Simulation summary

[r²SCAN] Ca2Cu4Ga3In in P-4m2: nearest neighbours (Cu–Ga) = 2.42 Å, nearest neighbours (Cu–In) = 2.60 Å, nearest neighbours (Ca–Cu) = 3.21 Å
[r²SCAN] Li2AcPO in Cmcm: mean electron effective mass = 0.54 electron masses
[r²SCAN] P2Pd2Y in I4/mmm: permittivity at 633 nm (ε1) = 1.4, permittivity at 633 nm (ε2) = 12
[r²SCAN] B4MnTa in P6/mmm: net magnetic moment = 0.48 μB per atom
[r²SCAN] GaLa4 in P-421c: mean Bader charge (La) = 0.43 e, mean Bader charge (Ga) = -1.72 e
[r2SCAN+U] AlFeO4Zn in Imma: bulk over shear modulus = 2.14, longitudinal sound speed = 7.99 km/s, transverse sound speed = 4.29 km/s, mean sound speed = 4.79 km/s, Debye temperature = 660 K, minimum lattice thermal conductivity = 2.0 W/(m K)
[r²SCAN] AuCa2Pt3Sn4 in P-4m2: volume = 22.8 Å³ per atom
[HSE] Ag2F6K2Pb in C2/m: theoretical least direct gap = 4.42 eV, theoretical band gap with spin-orbit coupling = 4.10 eV, theoretical least direct gap with spin-orbit coupling = 4.30 eV
[r²SCAN] Y3CoSn2 in Pnma: site moments (Co) = 1.46 μB
[r2SCAN+rVV10] AcBr6Cs2Li in P21/c: formation energy = -2.11 eV per atom
[r2SCAN+rVV10] RbK2BiCl6 in R3: volume = 34.0 Å³ per atom
[r²SCAN] Pd7BiSb2 in I4/mmm: resistivity times mean free path along worst axis = 25.9 ×10⁻¹⁶ Ω m²